Relaxed structures from a DFT study of gaseous Fe(iPr-amd)2; name: bis(N,N'-diisopropylacetamidinato)iron

They can include metastable forms and fragments. An ion may have rearranged or come apart. Learned potentials proposed many of the starting structures.

The neutral form of Fe(iPr-amd)2 (16 C, 1 Fe, 34 H and 4 N atoms, quintet), relaxed in ωB97X-D3(BJ):
55
pbc="F F F"
Fe -0.019 -0.002 -0.046
C 1.012 0.36 -3.54
C 1.568 1.423 -2.594
C 3.073 1.235 -2.372
N 0.842 1.335 -1.341
C 0.746 2.308 -0.44
C 1.228 3.724 -0.649
N 0.182 1.897 0.691
C -0.193 2.77 1.786
C -0.06 1.991 3.094
C -1.622 3.291 1.598
H 1.142 -0.642 -3.098
H 1.527 0.38 -4.514
H -0.065 0.517 -3.706
H 1.405 2.411 -3.066
H 3.63 1.275 -3.322
H 3.474 2.015 -1.705
H 3.259 0.258 -1.897
H 2.038 3.951 0.061
H 1.603 3.885 -1.666
H 0.413 4.437 -0.459
H 0.491 3.639 1.837
H -0.346 2.607 3.962
H -0.712 1.102 3.068
H 0.975 1.643 3.234
H -2.323 2.442 1.546
H -1.929 3.946 2.43
H -1.717 3.86 0.659
C -2.985 -0.702 -2.071
C -2.787 -1.639 -0.88
C -3.835 -1.382 0.208
N -1.445 -1.44 -0.369
C -0.769 -2.312 0.373
C -1.217 -3.725 0.661
N 0.359 -1.8 0.855
C 1.369 -2.561 1.564
C 2.392 -3.148 0.584
C 2.046 -1.64 2.579
H -3.992 -0.811 -2.505
H -2.855 0.345 -1.751
H -2.239 -0.91 -2.853
H -2.911 -2.677 -1.246
H -3.701 -2.071 1.057
H -3.728 -0.353 0.59
H -4.86 -1.506 -0.179
H -0.431 -4.441 0.379
H -1.402 -3.845 1.74
H -2.135 -3.984 0.12
H 0.902 -3.395 2.121
H 3.176 -3.717 1.109
H 2.872 -2.333 0.017
H 1.906 -3.818 -0.143
H 2.504 -0.783 2.058
H 1.308 -1.244 3.293
H 2.834 -2.168 3.14

The cation of Fe(iPr-amd)2 (16 C, 1 Fe, 34 H and 4 N atoms, charge +1, sextet), relaxed in ωB97X-D3(BJ):
55
pbc="F F F"
Fe 0.035 -0.019 -0.036
C 1.601 2.441 2.667
C 0.265 2.554 1.929
C -0.897 2.037 2.773
N 0.305 1.784 0.69
C 0.714 2.228 -0.503
C 1.111 3.646 -0.78
N 0.696 1.236 -1.398
C 0.968 1.341 -2.829
C -0.238 1.928 -3.564
C 1.327 -0.052 -3.338
H 1.806 1.388 2.922
H 1.582 3.024 3.6
H 2.435 2.809 2.05
H 0.076 3.613 1.682
H -0.968 2.588 3.723
H -1.853 2.147 2.237
H -0.751 0.97 3.011
H 0.217 4.288 -0.739
H 1.814 4.002 -0.015
H 1.571 3.752 -1.769
H 1.841 2.001 -2.976
H -0.035 2.004 -4.643
H -1.12 1.284 -3.424
H -0.486 2.934 -3.193
H 0.482 -0.745 -3.181
H 1.55 -0.031 -4.414
H 2.207 -0.45 -2.81
C -3.35 -0.208 -1.059
C -2.933 -1.315 -0.095
C -3.598 -1.163 1.274
N -1.479 -1.268 0.032
C -0.677 -2.251 0.453
C -1.11 -3.645 0.79
N 0.582 -1.811 0.554
C 1.748 -2.615 0.908
C 2.365 -3.234 -0.347
C 2.738 -1.718 1.647
H -4.44 -0.201 -1.201
H -3.053 0.777 -0.661
H -2.875 -0.344 -2.043
H -3.22 -2.286 -0.533
H -3.294 -1.968 1.961
H -3.316 -0.2 1.73
H -4.694 -1.193 1.18
H -0.45 -4.378 0.304
H -1.034 -3.796 1.878
H -2.144 -3.834 0.482
H 1.428 -3.421 1.59
H 3.239 -3.85 -0.087
H 2.695 -2.443 -1.039
H 1.643 -3.872 -0.88
H 3.051 -0.882 1
H 2.286 -1.301 2.56
H 3.639 -2.281 1.932

The anion of Fe(iPr-amd)2 (16 C, 1 Fe, 34 H and 4 N atoms, charge -1, quartet), relaxed in ωB97X-D3(BJ):
55
pbc="F F F"
Fe -0.038 0.087 0.452
C 3.029 -0.906 -1.55
C 2.559 0.54 -1.723
C 1.863 0.714 -3.083
N 1.677 0.861 -0.627
C 1.412 2.092 -0.222
C 2.04 3.341 -0.827
N 0.533 2.147 0.766
C -0.037 3.377 1.257
C -1.308 3.74 0.472
C -0.361 3.203 2.743
H 3.692 -1.224 -2.374
H 2.151 -1.571 -1.514
H 3.566 -1.018 -0.594
H 3.466 1.183 -1.722
H 1.542 1.757 -3.231
H 2.521 0.429 -3.924
H 0.961 0.081 -3.109
H 1.283 3.918 -1.382
H 2.437 3.995 -0.036
H 2.858 3.099 -1.517
H 0.672 4.228 1.167
H -1.08 3.889 -0.596
H -1.786 4.659 0.859
H -2.024 2.905 0.544
H 0.558 2.993 3.313
H -0.848 4.1 3.167
H -1.032 2.337 2.866
C 0.833 -2.027 3.524
C 0.245 -2.742 2.304
C 1.359 -3.426 1.496
N -0.455 -1.765 1.506
C -1.398 -2.061 0.627
C -1.969 -3.459 0.428
N -1.803 -1.021 -0.088
C -2.732 -1.128 -1.187
C -2.002 -1.431 -2.504
C -3.498 0.193 -1.301
H 0.028 -1.572 4.122
H 1.411 -2.717 4.164
H 1.491 -1.212 3.182
H -0.439 -3.532 2.684
H 0.94 -3.975 0.637
H 2.037 -2.654 1.097
H 1.942 -4.135 2.112
H -1.618 -4.16 1.196
H -1.676 -3.856 -0.558
H -3.069 -3.434 0.459
H -3.479 -1.933 -1.018
H -1.26 -0.639 -2.69
H -1.457 -2.387 -2.443
H -2.699 -1.481 -3.362
H -2.777 1.016 -1.434
H -4.202 0.19 -2.153
H -4.06 0.391 -0.374
